DFT results

1. YZr5N4 (C2/m), (11-2) surface: DFT-r2SCAN work function 3.01 eV
2. Hf₃ON(101) surface (Fddd, orthorhombic): DFT-PBEsol work function 3.38 eV
3. K₅Te(012) surface (Pmmn, orthorhombic): DFT-r2SCAN work function 2.24 eV
4. SnZnRu₄V₂(201) surface (P4/mmm, tetragonal): DFT-r2SCAN work function 4.35 eV
5. Sn₂SbTe₃(011̄2) surface (P3̄m1, trigonal): DFT-r2SCAN work function 4.34 eV
6. Pd₂Ta(101) surface (Immm, orthorhombic): r2SCAN+rVV10 work function 4.88 eV
7. Ti₂LuB₄C(0001) surface (R3̄m, rhombohedral): DFT-r2SCAN work function 3.36 eV
8. Tc4GeSi (P4/mmm), (001) surface: DFT-PBEsol work function 4.66 eV
9. W₃Ti(101̄1) surface (R3̄m, rhombohedral): DFT-r2SCAN work function 3.84 eV
10. Zn₂Rb₂As₂Br(103) surface (I4/mmm, tetragonal): DFT-r2SCAN work function 2.25 eV
11. Ti₄CN₂(201) surface (Cmmm, orthorhombic): DFT-r2SCAN work function 3.36 eV
12. Hf₂CH₂(0001) surface (P3̄m1, trigonal): DFT-r2SCAN work function 3.49 eV
13. HgAu₃(211) surface (Pm3̄m, cubic): DFT-r2SCAN work function 4.62 eV
14. Nb₂Ti(101) surface (P2₁/m, monoclinic): r2SCAN+rVV10 work function 4.05 eV
15. FeMn₅As₄(101̄) surface (C2/m, monoclinic): DFT-r2SCAN work function 4.62 eV
16. AlCu₂Ca(110) surface (Pna2₁, orthorhombic): DFT-PBEsol work function 2.90 eV
17. Hf₃YC₄(211) surface (Pm3̄m, cubic): DFT-r2SCAN work function 2.71 eV
18. BiSr₂F₂(103) surface (I4/mmm, tetragonal): r2SCAN+rVV10 work function 3.24 eV
19. Ta₂NaCN₂(0001) surface (P3̄m1, trigonal): DFT-r2SCAN work function 2.44 eV
20. MnP-type PtSi(101) surface: DFT-r2SCAN work function 5.05 eV [observed: PtSi (Pnma): work function 5.4 eV (approximate mid-value of reported values)]
21. B2 WMo (Pm-3m), (110) surface: DFT-r2SCAN work function 4.70 eV
22. V₂PtSe₆(403̄) surface (C2/m, monoclinic): r2SCAN+rVV10 work function 5.29 eV
23. Sn₄S₅(001) surface (I4/m, tetragonal): r2SCAN+rVV10 work function 4.67 eV
24. BeNi₂Si(211) surface (Fm3̄m, cubic), no spin: DFT-r2SCAN work function 4.75 eV
25. Au₃Ag₂Rb(202̄1) surface (P6/mmm, hexagonal): DFT-r2SCAN work function 3.54 eV
26. Ru₂ZrEr(331) surface (Fm3̄m, cubic): r2SCAN+U work function 3.53 eV
27. Ga₂BeHf(211) surface (P4/mmm, tetragonal): DFT-PBEsol work function 4.18 eV
28. Hf2TaAl (Cmcm), (010) surface: DFT-r2SCAN work function 4.72 eV
29. NiPt3Si4 (P21/m), (001) surface, no spin: DFT-r2SCAN work function 4.95 eV
30. Al₃Os₂WGe₂(110) surface (P4/mmm, tetragonal): DFT-r2SCAN work function 4.78 eV
31. RhSm₂Ca₅(011̄8) surface (R3̄m, rhombohedral): DFT-PBEsol work function 3.08 eV
32. TaScB₄(110) surface (Pbam, orthorhombic): DFT-r2SCAN work function 4.29 eV